Simulation summary

compound  symmetry  system  functional  remark  result
AlInY2N4  Pm  Pb-for-Al substitution, 1 of 4 replaced  DD-r²SCANH  -  calculated gap between filled and empty levels 0.805 eV; net spin moment of the cell 1 μB; largest spin moment on one atom 0.281 μB
PdRuZr2  P4/mmm  -  DFT-PBEsol  -  lowest optical phonon at the zone centre (negative if imaginary) 105.8 cm⁻¹
Co2RhSc3  P4/mmm  -  DFT-HSE06  -  spin polarisation near the Fermi level 20.19 %; largest spin moment on one atom 1.352 μB
FeGaAl  I4mm  neutral Fe-on-Ga antisite, 27-atom cell  DFT-r2SCAN  -  net spin moment of the cell 15 μB; largest spin moment on one atom 2.804 μB
Ti4GeN3  P6_3/mmc  Sn-for-Ge substitution, 25% Sn doping  r²SCAN+SOC  -  density of states within about 0.4 eV of the Fermi level 0.459 states/eV per atom
Pt2Ru3La8  P-1  neutral Ru vacancy defect (6-fold site), simulation box of 26 atoms  rev-vdW-DF2  -  density of states within about 0.4 eV of the Fermi level 0.784 states/eV per atom
hexagonal GeSb4Te7  P-3m1  Ta substituting for Sb (site 2 of 2), 1 in 12  DFT-PBEsol  -  calculated gap between filled and empty levels 0.000 eV
CaB2C2  I4/mcm  -  DFT-HSE06  -  elastic constant C33 147.0 GPa; elastic constant C44 57.70 GPa; Poisson's ratio (Hill average) 0.209; longitudinal speed of sound in a polycrystal 10.15 km/s; transverse speed of sound in a polycrystal 6.153 km/s; elastic Debye temperature 921.6 K
Pt2Sn2TiSe10  C2/m  ultrathin sheet, layer count 1  r²SCAN+D3(BJ)  -  calculated band gap 0.5 eV
Ni4PdS8  F-43m  (001) slab, 9.4 Å thick layer  PBEsol+DMFT  -  largest lasting moment of a d shell in the paramagnet 0.137 μB; largest instantaneous moment of a d shell 1.118 μB; mass enhancement of the quasiparticles 1.173
AcNaTe2  R-3m  neutral Ac interstitial, 28-atom supercell, referenced to the pure elements  SCAN+rVV10  doubtful: it includes the strain energy of another functional's geometry  formation energy 0.8 eV
AlZnAgSc  F-43m  (110) slab, 9.1 Å thick layer  DFT-HSE06  doubtful: it includes the strain energy of another functional's geometry  surface energy 1.1 J/m2
MoWBa2O8  I-4  Cl-for-O substitution (next to 1 W), 1 of 16 replaced  DFT-HSE06  -  lattice constant a 5.727 Å; lattice constant c 12.86 Å; mean distance from the doped site to its nearest neighbour 2.431 Å; change in volume per atom 3.864 %
post-perovskite MgGeO3  Cmcm  P-for-Mg substitution, 1 of 6 replaced  DFT-r2SCAN  -  net spin moment of the cell 1 μB; largest spin moment on one atom 0.350 μB
ZrAg4  I4/m  (110) surface, 4.6 Å film  DFT-HSE06  -  calculated band gap 0.0 eV
PdFeSb4  P2_1/c  (001) slab, 9.6 Å thick layer  DFT-PBEsol  -  work function 4.3 eV
In2SnBi2  C2/m  Mg substituting for In (2-fold site), 1 in 12  BEEF-vdW  doubtful: it includes the strain energy of another functional's geometry  substitution energy -0.1 eV
cubic Lu2Ge2O7  -  Al-for-Ge substitution, 1 of 8 replaced  rev-vdW-DF2  doubtful: it includes the strain energy of another functional's geometry  substitution energy -1.9 eV
ZnCa4Sr3  P4/mmm  -  DFT-HSE06  -  calculated band gap 0.0 eV
Ga2IrBa  R-3m  (11-20) slab, 12.8 Å thick layer  DFT-HSE06  -  calculated band gap 0.0 eV
IrMn3  Pm-3m  (111) slab, 6.2 Å thick layer  DFT-r2SCAN  doubtful  surface energy 1.6 J/m2
Ti2AgAl3  Cmmm  (010) surface, 12.4 Å film  DFT-HSE06  -  density of states within about 0.2 eV of the Fermi level 0.397 states/eV per atom
Sn2PbMgTe4  P2/m  Sb-for-Pb substitution, 1 of 4 replaced  DFT-PBEsol  doubtful: it includes the strain energy of another functional's geometry  substitution energy 0.9 eV
TaCo4Al5  P4/mmm  (110) surface, 4.0 Å film  DFT-r2SCAN  -  density of states within about 0.2 eV of the Fermi level 0.822 states/eV per atom